Computed values

Compound	System	Theory	Remark	Result
surface reaction CH2C(C)CHO* + O* ⟶ CH2C(C)CO* + OH* on the Ru(10-15) slab	-	harmonic transition-state theory on optB88-vdW//rev-vdW-DF2	the same calculation in rev-vdW-DF2 missed its lab check on barriers	log10 of the forward rate constant in s⁻¹ (200 °C, per site at unit coverages) -5.8; log10 of the forward rate constant in s⁻¹ (300 °C, per site at unit coverages) -2.5; log10 of the forward rate constant in s⁻¹ (400 °C, per site at unit coverages) -0.2; log10 of the backward rate constant in s⁻¹ (300 °C, per site at unit coverages) 0.1
surface reaction CH2NCH* + O* ⟶ CH2NC* + OH* on the Cu(111) slab	-	harmonic transition-state theory on r2SCAN+rVV10//rev-vdW-DF2	the same calculation in rev-vdW-DF2 missed its lab check on barriers	log10 of the forward rate constant in s⁻¹ (200 °C, per site at unit coverages) 7.0; log10 of the forward rate constant in s⁻¹ (300 °C, per site at unit coverages) 8.2; log10 of the forward rate constant in s⁻¹ (400 °C, per site at unit coverages) 9.1; log10 of the backward rate constant in s⁻¹ (300 °C, per site at unit coverages) 2.0
MoF2* → MoF* + F* on Mo(110) precovered with 6.2 O/nm²	slab cell with a surface area of 1.12 nm²	harmonic transition-state theory on RPBE//rev-vdW-DF2	the layer rearranges into a higher form than its reference, and a lower one may exist	log10 of the forward rate constant in s⁻¹ (200 °C) 9.6; log10 of the forward rate constant in s⁻¹ (300 °C) 10.2; log10 of the forward rate constant in s⁻¹ (400 °C) 10.6; log10 of the backward rate constant in s⁻¹ (300 °C, per site at unit coverages) 10.4
the reaction SiF* + H* → HF* + Si* on Ni/Si-terminated NiSi(010) (axes b < a < c)	-	harmonic transition-state theory on optB88-vdW//rev-vdW-DF2	the same calculation in rev-vdW-DF2 missed its lab check on barriers	log10 of the forward rate constant in s⁻¹ (200 °C, per site at unit coverages) -11.1; log10 of the forward rate constant in s⁻¹ (300 °C, per site at unit coverages) -6.9; log10 of the forward rate constant in s⁻¹ (400 °C, per site at unit coverages) -3.9; log10 of the backward rate constant in s⁻¹ (300 °C, per site at unit coverages) 8.7
Al(CH3)2Cl + TiI4 → Al(CH3)2ClI + TiI3 reaction with all species adsorbed on Al-terminated Al3Ti(110)	-	harmonic transition-state theory on rev-vdW-DF2	this method missed its lab check on barriers; an adsorbate has partly split; close to its periodic image, so may depend on the cell's size; only an estimate, as no saddle converged	log10 of the forward rate constant in s⁻¹ (200 °C, per site at unit coverages) 9.5; log10 of the forward rate constant in s⁻¹ (300 °C, per site at unit coverages) 9.9; log10 of the forward rate constant in s⁻¹ (400 °C, per site at unit coverages) 10.2
elementary step cyclo[C(C)CHCHCHCH]* + O* -> cyclo[C(C)CCHCHCH]* + OH* on the Ir(111) surface	-	harmonic transition-state theory on rev-vdW-DF2	this method missed its lab check on barriers	log10 of the forward rate constant in s⁻¹ (200 °C, per site at unit coverages) -2.6; log10 of the forward rate constant in s⁻¹ (300 °C, per site at unit coverages) 0.3; log10 of the forward rate constant in s⁻¹ (400 °C, per site at unit coverages) 2.4; log10 of the backward rate constant in s⁻¹ (300 °C, per site at unit coverages) 4.6
the reaction SiH2N(C(CH3)(NCH3))(CH3)* → Me-amd* + SiH2* on Si-terminated NiSi2(111)	Me-amd: N,N'-dimethylacetamidinate	harmonic transition-state theory on RPBE//rev-vdW-DF2	-	log10 of the forward rate constant in s⁻¹ (200 °C) 6.0; log10 of the forward rate constant in s⁻¹ (300 °C) 7.2; log10 of the forward rate constant in s⁻¹ (400 °C) 8.1; log10 of the backward rate constant in s⁻¹ (300 °C, per site at unit coverages) 6.8
C2H4* → CH2CH* + H* on Rh(211)	-	harmonic transition-state theory on optB88-vdW//rev-vdW-DF2	the same calculation in rev-vdW-DF2 missed its lab check on barriers	log10 of the forward rate constant in s⁻¹ (200 °C) 8.8; log10 of the forward rate constant in s⁻¹ (300 °C) 9.6; log10 of the forward rate constant in s⁻¹ (400 °C) 10.1; log10 of the backward rate constant in s⁻¹ (300 °C, per site at unit coverages) 8.8; log10 of the reaction probability per collision from the gas (300 °C) 0.0